## NH2- and H-covered GaN(10-10), each outermost Ga bearing one NH2 and each outermost N one H, reaction NH2* + H2S → SH* + NH3 (surface group's replacement), A = 0.99 nm² per surface cell
rev-vdW-DF2//r2SCAN+rVV10 results
remark: not checked against measurements; a higher saddle may lie on the way; the saddle covers only a later part of the step; the saddle covers only part of the step
reverse barrier from the adsorbed products: 1.26 eV

## amorphous SiO2 with 4.1 OH per nm², etch step (*O)3SiF + HCl(g) + NH3(g) → (*O)2SiClF + *OH + NH3(g) (HCl breaking the Si-O back bond, with NH3 as the proton's relay), at the Si that starts bonded to F at 1.58, O at 1.60, O at 1.61 and O at 1.63 Å, whose 1.63 Å bond breaks, 1.45 nm² cell
r2SCAN+rVV10 results
remark: this method missed its lab check on barriers; a higher saddle may lie on the way; one patch of a glass that a learned potential made; one site of one small amorphous model; the reference surface relaxed to a lower form; the saddle covers only a later part of the step; the saddle covers only part of the step; the surface is metastable, as it has a lower form
reverse barrier from the adsorbed products: 1.47 eV

## bromine-passivated Ge(100)-2×1 surface with one bromine atom on each dimer atom, etch step (*Ge)GeBr3 + HBr(g) → *GeH + GeBr4(g) (HBr breaking the last Ge-Ge back bond; once the site has reacted with 2 Br2), simulation cell of 1.28 nm²
RPBE//r2SCAN+rVV10 results
remark: r2SCAN+rVV10 missed its lab check on barriers; a barrierless path may exist; a higher saddle may lie on the way; includes the strain of a crowded layer; may include the relief of strain in an etched pit; other bonds change too; the saddle covers only a later part of the step; the saddle covers only part of the step
reverse barrier from the adsorbed products: 2.87 eV

## amorphous HfO2 with an unpassivated surface, etch step (*Br)2(*O)2HfBr2 → the surface without it + HfBr4(g) (HfBr4 leaving; once the site has reacted with 4 HBr), surface area of 1.19 nm² per cell
RPBE//r2SCAN+rVV10 results
remark: not checked against measurements; a lower path may exist; it's only for a move to another site; one patch of a glass that a learned potential made; the saddle may be that of another motion
energy barrier of the back reaction from an intermediate: 1.15 eV